crystal, symmetry, system, method, remark, total energy with respect to the I4/m structure [meV atom⁻¹]
NiO2, P63/mmc, -, LDA, -, -10.83
NbCl5, "P2_1/c, #14", -, PET-OMat-S (machine-learned potential), doubtful: it includes the strain energy of another functional's geometry, -83.62
cubic PbTiO3, Pm-3m, started as Pm-3m, SevenNet-l3i5 (machine-learned potential), -, 35.72
Sr2ZrTiO6, P4mm, -, CHGNet 0.3.0 (machine-learned potential), -, 28.20
SnS2, "P4_2/mnm, #136", -, r²SCAN+D3(BJ), doubtful: it includes the strain energy of another functional's geometry, 71.13
VO2, "Fm-3m, #225", -, LDA+U, doubtful: it includes the strain energy of another functional's geometry, 162.1
Li6NBr3, "I4/m, #87", space group Cm before optimization, MS2, -, 0.000
cubic double perovskite WCdSr2O6, "Fm-3m, #225", -, LDA, doubtful: it includes the strain energy of another functional's geometry, 64.76
ZrPbO3, "P4mm, #99", -, PBE, doubtful: it includes the strain energy of another functional's geometry, -22.14